First-principles data

elpasolite Cs2NaLuBr6 (Fm-3m); r2SCAN meta-GGA; total magnetic moment per atom 0.00 μB per atom